## reaction Cu(CH3C(O)CHC(CH2)O)(acac)* → Cu(acac)* + CH3C(O)CHC(CH2)O* on Al/Cu-terminated θ-CuAl2(101), acac: acetylacetonate
rev-vdW-DF2 results
remark: the saddle has no imaginary mode on a rigid slab; further bonds break past the saddle
Cu-C separation at the saddle point for the dissociating bond: 2.42 Å
net adsorbate charge at the transition state from Bader analysis: -2.84 e
ΔZPE‡ (forward): -0.01 eV